Within B2GP-PLYP-D3(BJ)//ωB97X-D3(BJ), HfF3(CO)⁺ formation from gas-phase HfF4(CO) (e⁻ + HfF4(CO) → HfF3(CO)⁺ + F + 2e⁻) (remark: not checked against measurements) is found to have a thermochemical reaction threshold ΔE(0 K) of 13.77 eV.
B on the Si site in zinc-blende GeSi (ordered model, q = -1, n_def = 1×10²⁰ cm⁻³, without phonon-carrier scattering) was studied in PBEsol (partly with r2SCAN force constants) + T-matrix and Boltzmann transport (remark: the same calculation in r2SCAN missed its lab check on dopants that give free carriers; the real, disordered material conducts heat much less well), where its phononic thermal conductivity k_ph at 200 K equals 131 W m⁻¹ K⁻¹, its phononic thermal conductivity k_ph at 400 K equals 64.5 W m⁻¹ K⁻¹ and its phononic thermal conductivity k_ph at 600 K equals 42.2 W m⁻¹ K⁻¹.
The reaction GeCl2(g) + Cl* → GeCl3* (insertion in a surface bond) at a surface Si atom on chlorine-terminated Si(111) surface (1.15 nm² supercell) was studied in r2SCAN+rVV10 (remark: so low a frequency is only rough), where its lower bound on the imaginary barrier frequency ω‡ equals 127 1/cm.
the gas-phase reaction GaMe(NH2)2 → GaMe(NH2) + NH2 was studied in CCSD(T)//PBE0-D3(BJ) (remark: not checked against measurements; a structure keeps a stray imaginary mode), where its enthalpy of bond dissociation at 298 K equals 383.6 kJ mol⁻¹.
the H-decorated Σ13 [001](320) symmetrical tilt boundary in fcc copper (interstitial impurity, 1.45 impurity atoms per nm²) was studied in r2SCAN meta-GGA, where its shortest H–Cu interatomic distance equals 1.84 Å, its Bader charge of the H solute equals -0.29 e and its expansion normal to the boundary relative to the clean boundary equals 0.03 Å.
gaseous Mo(NtBu)(NH2)⁻ (triplet, anion of: amido(tert-butylimido)molybdenum) was studied in ωB97X-D3(BJ), where its E_ZPE equals 4.067 eV.
Within RPBE-D3//r2SCAN+rVV10, Co(CO)3(NO) adsorbed on the clean, buckled-dimer Ge(100)-p(2×2) surface (molecular adsorption, coverage 0.78 nm⁻²) (remark: the same calculation in r2SCAN+rVV10 missed its lab check) is found to have an E_ad (negative values indicate attraction to the surface) of -0.59 eV.
polar orthorhombic (Pca21) ZrO2 with Ge on 3.12% of the cation sites and uncompensated vacancies on 3.12% of the O sites (stress-free, one quasi-random Zr31GeO62 cell, uniform polarization reversal with oxygen crossing the cation planes, through Pbcm) was studied in GGA-PBEsol (remark: the same calculation in r2SCAN+rVV10 missed its lab check; real films switch at far lower fields), where its forward intrinsic coercive field (maximum-slope estimate from the switching path) equals 12.2 MV/cm and its E_c (intrinsic, max. path slope, backward) equals 12.2 MV/cm.
Within r2SCAN+rVV10, the reaction C6H13S* → C6H12 + S* + H* at a full inhibitor layer of hexanethiol (bound by HexSH + OH* → C6H13S* + H2O; 4.2 per nm²) on amorphous HfO2 with 6.7 OH per nm² (1.19 nm² cell) (remark: one patch of a glass that a learned potential made) is found to have a d_TS(H–O) of the bond formed in the reaction of 1.19 Å, a S–C separation at the saddle point for the bond that breaks of 2.40 Å, a C–H separation at the saddle point for the bond that breaks of 1.49 Å and a minimum possible magnitude of the transition state's imaginary frequency of 1179 1/cm.
Within DD-r2SCAN, C on the As site next to O on the As site in zinc-blende aluminum arsenide (ground-state structure at each charge state q) (remark: not checked against measurements) is found to have an Ω_rel at q = 0 of -47.5 Å³, a minimum dE_f/dε over defect orientations for biaxial tensile strain in the (001) plane, charge state 0 of 201 meV/%, a biaxial strain coefficient of the defect formation energy ((001) plane, tensile positive), highest value over all orientations, charge state 0 of 264 meV/%, a rate of change of the formation energy with uniaxial-stress tensile strain along [110], q = 0, lowest value over orientations of 36 meV/% and a strain derivative of the defect formation energy for uniaxial stress along [110] (tensile strain positive), charge state 0, maximum over defect orientations of 173 meV/%.
B on Al's site in wurtzite AlN (P63mc) (in its lowest form at each charge) was studied in DD-r2SCAN (remark: not checked against measurements), where its minimum principal component of the elastic dipole tensor for q = 0 (positive = expansive) equals -14.3 eV, its second-largest principal component of the elastic dipole tensor for charge state 0 (positive if the defect expands the lattice) equals -14.3 eV and its maximum eigenvalue of the elastic dipole tensor P_ij for q = 0 (positive = expansive) equals -12.8 eV.
the reaction Mo(PhEt)2* → Mo(cyclo[C(CHCH3)CHCHCHCHCH])(PhEt)* + H* on Mo(110) precovered with 9.1 H per nm² (1.75 nm² cell, PhEt: ethylbenzene) was studied in harmonic transition-state theory on optB88-vdW//rev-vdW-DF2 (remark: the same calculation in rev-vdW-DF2 missed its lab check on clean surfaces' barriers; may be too fast, as any rise to the separated fragments isn't counted), where its log10(k_1/s⁻¹), forward step, T = 200 °C equals 10.6, its log10(k_1/s⁻¹), forward step, T = 300 °C equals 11.1 and its log10(k_1/s⁻¹), forward step, T = 400 °C equals 11.4.